DFT results

- a-SiO2 with a surface OH coverage of 4.1 per nm², reaction O-H* + MoO2Cl2 → O-MoO2Cl* + HCl at a full inhibitor layer of methanesulfonic acid (bound by MeSO3H + OH* → CH3SO3* + H2O; 3.4 per nm²), 1.45 nm² cell, gas at 10 Pa: transition-state theory on HSE06-D3(BJ)//r2SCAN+rVV10 (remark: not checked against measurements; one patch of a glass that a learned potential made; the slab has a lower form; with estimated vibrations) log10 of the net rate per site in s⁻¹ at 250 °C, ignoring competing reactions -15.5, log10 of the net rate per site in s⁻¹ at 400 °C, ignoring competing reactions -12.1, log10 of the net rate per site in s⁻¹ at 550 °C, ignoring competing reactions -9.9